Simulation summary

Formula	Symmetry	System	Method	Remark	Result
Al(CH2CHCH2)(N(CH3)2)(a) → Al(CH2CHCH2)(a) + N(CH3)2(a) on mixed Al/Rh-terminated RhAl (110)	-	-	rev-vdW-DF2	-	d(Al–N) at the transition state for the bond being cleaved 2.69 Å; ν_imag of the transition state (magnitude, slab frozen) 155 cm⁻¹; net Bader charge of the adsorbate at the transition state 0.39 e; ZPVE correction to the forward barrier height -0.03 eV
gas-phase reaction Al(hfac)(CH3)2 → Al(CH3)2 + hfac	-	hfac: hexafluoroacetylacetonate	CCSD(T)//PBE0-D3(BJ)	not checked against measurements	molar reaction enthalpy at 298 K 582.1 kJ mol⁻¹
Dy-substituted m-phase HfO2 (P21/c) with a Dy cation fraction of 18.8% and a compensating O-vacancy fraction of 4.69%	-	stress-free, one quasi-random Hf26Dy6O61 cell	r²SCAN+rVV10	-	density 9.675 g/cm^3; effective polar-mode frequency 332 cm⁻¹
am-SiO2 with a surface OH concentration of 4.1 per nm²	-	surface O atom (bonded to H and Si, and to Mo of the adsorbate; donating an H bond to O; 0.9 Å below the adsorbate-free surface's top heavy atom) beside reacted Mo(NMe2)4 (turned into C8H25MoN4 (with H from the slab, on O)), coverage 0.69 per nm²	r²SCAN ΔSCF on r²SCAN+rVV10 geometries	its lab check passed, but had no case like this; one small patch, and a learned potential made the glass; the surface is metastable, as it has a lower form; other products may be lower	BE(O 1s) relative to E_vac of the surface prior to adsorption (single-line experimental calibration) 537.97 eV; ΔE_B(O 1s) relative to the substrate line -0.24 eV; initial-state O 1s chemical shift referenced to the substrate signal -0.12 eV; final-state contribution to the O 1s core-level shift relative to the substrate peak -0.12 eV
orthorhombic Pca2_1 HfO2 with Y and Ti on 6.25% and 3.12% of the cation sites and compensating V_O on 1.56% of the O sites	-	stress-free, one quasi-random Hf29Y2TiO63 cell, uniform polarization reversal with oxygen crossing the cation planes, through Pbcm	r²SCAN	the same calculation in r2SCAN+rVV10 missed its lab check; real films switch at far lower fields	intrinsic coercive field from the maximum slope of the switching path, forward 17.6 MV/cm; intrinsic coercive field from the maximum slope of the switching path, backward 19.1 MV/cm
wurtzite ZnO	P63mc	interstitial P	HSE06	a lower state may be missing; this method missed its lab check	lower limit of the stable charge states 0.00 e
a-C:H network whose H atomic fraction is 36% (represented by C96H54)	-	one CO2 molecule, at one cell's bottleneck, in a ring of 21 C atoms, centred 1.52 Å from the nearest atom of the undisturbed glass, closest contact O to H 1.83 Å	PBE0-D3(BJ) on r²SCAN+rVV10 geometries	not checked against measurements; the glass is a bond-switching model; for the intact gas, which may also react with the glass	bottleneck energy of the easiest permeation path through the glass, relative to the permeant in vacuum 2.01 eV; E_TS − E_min for diffusion (TS: highest point of the easiest path through the glass, min: lowest-energy site) 1.78 eV
a-Si:H (10% H, H12Si108 cell)	-	one CH4 molecule, at one cell's lowest site, centred 2.09 Å from the nearest atom of the undisturbed glass, closest contact H to H 2.06 Å	r²SCAN on r²SCAN+rVV10 geometries	not checked against measurements; a learned potential made the glass	solution energy E_sol (gas-phase reference, negative = bound) 0.51 eV
gas-phase reaction Hf(N(CH3)2)3Cp → Hf(CH3NCH2)(N(CH3)2)Cp + HN(CH3)2	-	-	rev-vdW-DF2//PBE0-D3(BJ)	not checked against measurements	molar reaction enthalpy at 298 K 212.7 kJ mol⁻¹
Mg-substituted m-phase Hf0.5Zr0.5O2 (P21/c) with a Mg cation fraction of 3.12% and a compensating O-vacancy fraction of 1.56%	-	clamped to the polar phase's (001) plane at -2% biaxial strain, in its own lowest orientation, one quasi-random Zr16Hf15MgO63 cell	r²SCAN+rVV10	not checked against measurements	energy referenced to the polar Pca21 film -26.9 meV per formula unit
the gas-phase ion-pair formation e⁻ + AlCl2(NHtBu) → AlCl2⁻ + NHtBu⁺ (rearranged) + e⁻	-	-	PBE0-D3(BJ)//ωB97X-D3(BJ)	not checked against measurements	reaction threshold energy from thermochemistry at 0 K 6.80 eV
monoclinic (P21/c) HfO2 with La on 6.25% of the cation sites and Mo on 3.12% of the cation sites	-	stress-free, one quasi-random Hf29La2MoO64 cell	r²SCAN+rVV10	not checked against measurements	shortest pseudocubic lattice parameter 5.127 Å; intermediate axis length of the pseudocubic unit cell 5.219 Å; pseudocubic long-axis length 5.285 Å
monoclinic HfO2 (-111) surface after fluorination (18.3 × 10¹⁴ F atoms/cm²)	-	surface Hf atom (bonded to 3 O and 4 F, and to F of the adsorbate; 2.2 Å below the adsorbate-free surface's top heavy atom) beside reacted F2 (split into 2 × F (on Hf)), coverage 0.76 per nm²	HSE06 ΔSCF on r²SCAN+rVV10 geometries	its lab check passed, but had no case like this; the surface is metastable, as it has a lower form; its calibration, in a metal, may not carry over; other products may be lower; less sure for a transition metal in a compound	BE(Hf 4f7/2) relative to E_vac of the surface prior to adsorption (single-line experimental calibration) 25.20 eV
H_i close to the Si(110)–SiO2 boundary	-	5.2 Å into the amorphous SiO2 from interface 2, bonded to 1 O at charge +1, bonded to 1 Si at charge -1	HSE06	one site in one model; one charge is only metastable; its depth differs with its charge; this method missed its lab check	+1/-1 CTL with respect to the VBM of Si 1.30 eV; E_C − E_t (+1/-1, Si) -0.17 eV; ε(+1/-1) − E_VBM, a-SiO2 4.89 eV; (+1/-1) charge transition level below the CBM of amorphous SiO2 2.58 eV
C15 Al2Lu	-	(110) top surface, current along [1-10], single crystal with fully diffuse surfaces	r²SCAN + a Boltzmann size-effect model	not checked against measurements; its bulk resistivity comes from a calculation that missed its lab check	295 K resistivity of a square nanowire, 5 nm × 5 nm cross-section 49.0 uOhm cm; 295 K resistivity of a square nanowire, 10 nm × 10 nm cross-section 34.6 uOhm cm; 295 K resistivity of a square nanowire, 20 nm × 20 nm cross-section 27.4 uOhm cm
gas-phase dissociative ionization e⁻ + MnCp(OH) → MnCp⁺ + OH + 2 e⁻	-	-	B2GP-PLYP-D3(BJ)//ωB97X-D3(BJ)	not checked against measurements	reaction threshold energy from thermochemistry at 0 K 10.89 eV
Ta on Hf's site in free-standing monolayer 1T-HfS2	-	-	r²SCAN+rVV10+SOC	such values missed their lab check	(1+/0) thermodynamic transition level above the valence band edge 1.09 eV; (1+/0) thermodynamic transition level below the conduction band edge 0.48 eV; (+1/0) transition level referenced to vacuum -5.55 eV; (0/1−) thermodynamic transition level above the valence band edge 1.58 eV; (0/1−) thermodynamic transition level below the conduction band edge -0.01 eV; (0/-1) transition level referenced to vacuum -5.06 eV
zincblende boron nitride	-	H interstitial, neutral, 1 unpaired electron, 1e20 defects/cm³	HSE06 (partly with r²SCAN force constants) + T-matrix and Boltzmann transport	the same calculation in r2SCAN missed its lab check; leaves out scattering by the defect's spin or reorientation; from a small supercell, whose images affect the defect strongly	lattice thermal conductivity at room temperature with defect scattering from force-constant changes only (defect mass neglected) 582 W/(m K)
amorphous TiO2 film surface with an areal OH density of 4.1/nm²	-	reaction OH* + BuSH → SBu* + H2O (BuSH = butanethiol), 1.46 nm² cell, gas at 10 Pa	transition-state theory on ωB97M-V//r²SCAN+rVV10	r2SCAN+rVV10 missed its lab check on sticking probabilities; one patch of a glass that a learned potential made	Arrhenius activation energy of the reaction from the adsorbed state at 250 °C 0.45 eV; log k (base 10, k in s⁻¹) for the surface reaction from the adsorbed state at 250 °C 7.5; log10 of the fraction of impinging molecules that react at 250 °C -2.9
isolated neutral He–Cr atom pair	-	lowest electronic state found, positive if the Cr end is positive	scalar-relativistic r²SCAN	-	dipole moment at a separation of 1.2 Å -0.77 D; dipole moment at a separation of 1.3 Å -3.01 D; dipole moment at a separation of 1.4 Å -2.85 D; dipole moment at a separation of 1.5 Å -2.67 D; dipole moment at a separation of 1.6 Å -2.47 D; dipole moment at a separation of 1.8 Å -2.05 D
bare C54-TiSi2(001)	-	surface Si atom (bonded to 3 Si and 4 Ti, and to C of the adsorbate; 0.1 Å above the adsorbate-free surface's top heavy atom; one of 2 alike) beside intact adsorbed C2H4, coverage 0.64 per nm²	r²SCAN on r²SCAN+rVV10 geometries	the thin slab distorts; the surface is metastable, as it has a lower form	Bader effective charge of silicon in the ground state 0.16 e; Bader charge on core-ionised Si, counting the hole's positive charge -0.56 e
cubic LiCu2Ge	Fm-3m, cubic	averaged over orientations, single crystal with fully diffuse surfaces	RPBE + a Boltzmann size-effect model	not checked against measurements; its bulk resistivity comes from a calculation that missed its lab check	295 K resistivity of a square nanowire, 5 nm × 5 nm cross-section 27.5 uOhm cm; 295 K resistivity of a square nanowire, 10 nm × 10 nm cross-section 17.9 uOhm cm; 295 K resistivity of a square nanowire, 20 nm × 20 nm cross-section 13.0 uOhm cm; 295 K resistivity of a square nanowire, 50 nm × 50 nm cross-section 10.1 uOhm cm
3C-SiC	F-43m	Na on C's site, charge +3, Na relaxed off the site, no free-carrier scattering, 1e20 defects/cm³	HSE06 (partly with r²SCAN force constants) + T-matrix and Boltzmann transport	the same calculation in r2SCAN missed its lab check on dopants that give free carriers; the defect's scattering is probably a little low; from a small supercell, whose images affect the defect strongly; rough, as an atom is too loosely held to be harmonic	phonon thermal conductivity at room temperature with defect-induced force-constant changes but no mass difference 133 W/(m K)
amorphous Al2O3 film surface with an areal OH density of 7.2/nm²	-	reaction C6H6O3P* + H* → C6H6 + HO3P* at a full inhibitor layer of phenylphosphonic acid (bound by PhPO3H2 + OH* → PC6H6O3* + H2O; 3.6 per nm²), 1.11 nm² cell	transition-state theory on ωB97M-V//r²SCAN+rVV10	r2SCAN+rVV10 missed its lab check on layers' densities and losses; one patch of a glass that a learned potential made; the slab has a lower form	activation energy from the local Arrhenius slope for gaseous product desorption at 250 °C 0.49 eV; decadic logarithm of the rate constant for release of the gaseous product from the surface in s⁻¹ at 250 °C 10.2